PBEsol on HSE06 geometries predicts that a nickel dopant on a silicon site in beta-silicon carbide (3C polytype, charge 0, spin 1, about Cs symmetry, nucleus: Si with 4 C at 1.88 to 1.90 Å, 3.1 Å from the atom with the most spin, mean of 2 alike) (remark: the isotropic part lacks core polarization) has a ²⁹Si Fermi contact term of -4.74 MHz and an anisotropic HF interaction constant b for ²⁹Si (defined by A∥ = a + 2b) of -0.65 MHz.